compound & symmetry & system & functional & remark & result \\
\hline
HfTaV & P3m1 & - & DFT (PBEsol) & - & density of states within about 0.4 eV of the Fermi level 1.407 states/eV per atom; spin polarisation near the Fermi level -6.24 %; largest spin moment on one atom 0.381 μB \\
Y2PdGa & Fm-3m & Hf substituting for Y, 1 in 16 & r2SCAN+SOC & - & density of states within about 0.4 eV of the Fermi level 0.554 states/eV per atom \\
C4Ti5V3 & Cm & neutral Ti-site vacancy (site 4 of 5), 36 atoms per supercell & revTPSS & - & density of states within about 0.4 eV of the Fermi level 0.767 states/eV per atom \\
Fe6IrV & P4/mmm & neutral Fe-on-vanadium antisite, 32 atoms per supercell & DFT (PBEsol) & doubtful & density of states within about 0.4 eV of the Fermi level 0.851 states/eV per atom; spin polarisation near the Fermi level -6.33 %; net spin moment of the cell 56.3 μB; largest spin moment on one atom 2.582 μB \\